Computed values

At the r²SCAN+rVV10 level, Zn-doped wurtzite AlN with 12.5% cation substitution and compensating N vacancies on 4.17% of N sites (fully relaxed, single Al42Zn6N46 SQS) shows a cell volume normalised by the number of cation sites of 21.29 Å³, a c/a lattice parameter ratio of 1.602 and a mean dimensionless internal parameter, u of 0.3839.